Simulation summary

formula & case & functional & remark & s-projected atomic spin population (PAW sphere) [electrons] & n$_p$↑ − n$_p$↓ within the atomic PAW sphere [electrons] & atomic d spin population ρ$_d$ within the PAW radius [electrons] \\
\hline
reduced-density amorphous InGaZnO$_4$ (ρ = 5.53 g cm⁻³) & In atom (neighbours O at 2.09, 2.09, 2.12, 2.13 and 2.30 Å; nearest metal Zn at 3.06 Å; 4.6 Å from the defect) at an O vacancy (charge +1; the missing O was bonded to 2 In, 1 Ga and 1 Zn; nearest metals Zn at 1.7 Å, Ga at 1.9 Å, In at 2.3 Å, In at 2.7 Å and Zn at 3.8 Å) & r²SCAN & a learned potential made the glass; this form is never the stable one in HSE06 & 0.002 & 0.000 & 0.000 \\